Simulation summary

crystal; space group; system; method; result
Ta₅Ge; Cmmm; fixed Ta₅Sn cell; DFT (r2SCAN); "⟨dNN⟩ 2.848 Å; Ge-site bond length averaged over the 14 nearest neighbours 3.061 Å"
Ti₃MoN₂; Imma; fixed HfTi₃N₂ cell; DFT (r2SCAN); "⟨dNN⟩ 2.092 Å; Mo-site bond length averaged over the 3 nearest neighbours 2.168 Å"
Cu₂GeS₂Se; Imm2; (001) plane strained biaxially by +1%, remaining dimensions unchanged; DFT (r2SCAN); "⟨dNN⟩ 2.293 Å; min. Ge–1NN distance 2.236 Å; maximum first-shell Ge–neighbour separation r_max 2.477 Å"
CaCd₂As₂; I4/mmm; fixed CaAg₂As₂ cell; DFT (r2SCAN); "⟨dNN⟩ 2.755 Å; Cd-site bond length averaged over the 8 nearest neighbours 2.843 Å"
WRu4Al3; I4/mmm; -2.25% uniaxial strain along [100], other dimensions held; DFT (r2SCAN); "⟨dNN⟩ 2.562 Å; min. W–1NN distance 2.577 Å; maximum first-shell W–neighbour separation r_max 2.613 Å"
Pb₃Ge₅; Amm2; (010) plane strained biaxially by +2.25%, remaining dimensions unchanged; DFT (r2SCAN); "⟨dNN⟩ 2.637 Å; min. Pb–1NN distance 2.730 Å; maximum first-shell Pb–neighbour separation r_max 2.940 Å"
KAgPtF₆; P312; fixed RbAgPtF₆ cell; DFT (r2SCAN); "⟨dNN⟩ 2.102 Å; K-site bond length averaged over the 6 nearest neighbours 2.796 Å"
Ba₃SrN₄Br₂; P1; fixed Ba₃SrN₄I₂ cell; DFT (r2SCAN); "⟨dNN⟩ 2.217 Å; Br-site bond length averaged over the 6 nearest neighbours 3.546 Å"
KSc2FeO6; R-3; on the lattice of KLa2FeO6; DFT (PBEsol); "⟨dNN⟩ 2.020 Å; Sc-site bond length averaged over the 6 nearest neighbours 2.162 Å"
LaZn4In; Cmmm; on the lattice of LaCu4In; DFT (r2SCAN); "⟨dNN⟩ 2.652 Å; mean first-shell distance ⟨R⟩ for the Zn site 2.714 Å"
HfRuI₆; P-31m; (0001) plane strained biaxially by +1.5%, remaining dimensions unchanged; HSE06+D3; "⟨dNN⟩ 2.728 Å; min. Ru–1NN distance 2.715 Å; maximum first-shell Ru–neighbour separation r_max 2.715 Å"
BaPbF6; R-3m; on the lattice of BaSnF6; DFT (r2SCAN); "⟨dNN⟩ 2.148 Å; Pb-site bond length averaged over the 6 nearest neighbours 2.063 Å"
ordered PbS₀.₈Te₀.₂; R-3m; (11-20) plane strained biaxially by +2%, remaining dimensions unchanged; hybrid DFT (HSE06); "⟨dNN⟩ 3.041 Å; min. Te–1NN distance 3.245 Å; maximum first-shell Te–neighbour separation r_max 3.247 Å"
NbTiSi; I4/mmm; fixed ZrTiSi cell; DFT (r2SCAN); "⟨dNN⟩ 2.720 Å; Nb-site bond length averaged over the 5 nearest neighbours 2.753 Å"
Ba₂RhVO₆; Fm-3m; fixed Ba₂RhTaO₆ cell; DFT (r2SCAN); "⟨dNN⟩ 2.142 Å; V-site bond length averaged over the 6 nearest neighbours 1.938 Å"
In₂BP₃; I-4m2; (001) plane strained biaxially by -1.5%, remaining dimensions unchanged; DFT (r2SCAN); "⟨dNN⟩ 2.294 Å; min. B–1NN distance 2.123 Å; maximum first-shell B–neighbour separation r_max 2.123 Å"